Compound; Symmetry; Method; Result
C8H9NO4S; P-1; r2SCAN+rVV10; "closest H–O contact distance 1.01 Å; closest H–N contact distance 1.02 Å; closest C–H contact distance 1.08 Å; closest C–O contact distance 1.24 Å; shortest C–C distance 1.38 Å; closest C–N contact distance 1.39 Å"
Cs2 Ni1 O6 Pu1; No. 12; r2SCAN+U shifted to the HSE06 gap; "n(0) 2.08; ion-clamped dielectric constant 4.32; refractive index at a wavelength of 589 nm 2.42; optical anisotropy Δn in the long-wavelength limit 0.459; Δn at 589 nm 1.001; photon energy at which the direct absorption coefficient reaches 1 μm⁻¹ 2.21 eV"
La6 Sb1 Te5; No. 12; r2SCAN+rVV10; "plasma frequency 4.27 eV; square root of the mean-square Fermi velocity 6.22 ×10⁵ m/s; bulk resistivity × electron mean free path 17.6 ×10⁻¹⁶ Ω m²; minimum plasma energy ħω_p 4.20 eV; maximum Drude plasma frequency 4.37 eV; ρλ along the most favorable axis 17.0 ×10⁻¹⁶ Ω m²"
C12H12CoN10O2S2; P21/c; r2SCAN+rVV10; "O quadrupolar coupling constant CQ (absolute value) 8.11 MHz; highest ν_NQR(O) 2.23 MHz; principal EFG component Vzz at the S site 21.2 ×10²¹ V/m²; (Vxx − Vyy)/Vzz at the S site 0.07; S quadrupolar coupling constant CQ (absolute value) 35.5 MHz; highest ν_NQR(S) 17.8 MHz"
H9 Rb2 Tc1; No. 189; r2SCAN shifted to the HSE06 gap; "photon energy at which the direct absorption coefficient reaches 1 μm⁻¹ 6.17 eV; computed onset–gap separation (E_onset − E_gap) 0.13 eV; photon energy at which the direct absorption coefficient reaches 10 μm⁻¹ 6.25 eV; direct absorption coefficient at 589 nm 0.00 per μm; η_max of an ideal 0.5 μm thick solar cell (direct transitions only) 0.0 %"
Cr5 Ir6 Rh1; No. 71; DFT (r2SCAN); "plasma frequency 3.65 eV; square root of the mean-square Fermi velocity 2.94 ×10⁵ m/s; bulk resistivity × electron mean free path 12.2 ×10⁻¹⁶ Ω m²; minimum plasma energy ħω_p 3.12 eV; maximum Drude plasma frequency 4.41 eV; ρλ along the most favorable axis 8.49 ×10⁻¹⁶ Ω m²"
Al1 Ca2 Na5 O16 P4; No. 9; r2SCAN shifted to the HSE06 gap; "photon energy at which the direct absorption coefficient reaches 1 μm⁻¹ 7.69 eV; computed onset–gap separation (E_onset − E_gap) 1.07 eV; photon energy at which the direct absorption coefficient reaches 10 μm⁻¹ 8.46 eV; direct absorption coefficient at 589 nm 0.00 per μm; η_max of an ideal 0.5 μm thick solar cell (direct transitions only) 0.0 %"
Cr2 Mo1 O6 Y1; No. 146; r2SCAN+U; "stiffness coefficient c11 319 GPa; stiffness coefficient c12 168 GPa; stiffness coefficient c13 132 GPa; stiffness coefficient c33 214 GPa; stiffness coefficient c44 101 GPa; stiffness coefficient c14 -8.3 GPa"
Cu2 Li1 O2; No. 62; DFT (r2SCAN); CBM effective mass 3.70 m_0
Ir1 La1 O4; No. 14; hybrid DFT (HSE06); "maximum magnitude of the atomic-sphere moment μ(Ir) 0.85 μB; maximum magnitude of the atomic-sphere moment μ(O) 0.32 μB"
Ba3 S4 Se3 V2; No. 173; r2SCAN+rVV10 shifted to the HSE06 gap; "refractive index for 589 nm light polarised normal to the c axis 2.85; RI at 589 nm (along c) 1.35"
Ba8PdAu3; R-3m; r2SCAN+rVV10; "average Bader volume of Ba 46.1 Å3; average Bader volume of Pd 43.7 Å3; average Bader volume of Au 48.3 Å3"
Ba1 Ir2 Sb1 Sn1; No. 11; DFT (r2SCAN); N(EF) including spin-orbit coupling 0.67 per eV per atom
Au2 Ba1 In1 Zn1; No. 119; DFT (r2SCAN); "abs. cross section per particle volume (small sphere in water, 400–700 nm) 24 μm²/μm³; abs. cross section per particle volume (small sphere in water, 700–1350 nm) 5.1 μm²/μm³"
K3NaPb2O6; C2/m; DFT (r2SCAN); "me* (3° from [100]) 0.37 m_0; electron effective mass me* along the b direction 0.38 m_0; electron effective mass at 3° from c* 0.52 m_0"
Sc6SbAs3P2; C2/m; DFT (r2SCAN); "shear modulus 57.9 GPa; Young's modulus E 143 GPa; Poisson's ratio 0.24; density 4.53 g/cc; incompressibility K 90.2 GPa; AU 0.45"